Calculated properties

| Formula | Space group | Functional | Remark | Formation energy [eV/atom] | observed |
|---|---|---|---|---|---|
| BP | P6_3/mmc, no. 194 | GGA-PBE | doubtful: it includes the strain energy of another functional's geometry | 0.0 | BP (cubic, F-43m): formation enthalpy = -27.6 kcal/mol (298 K) |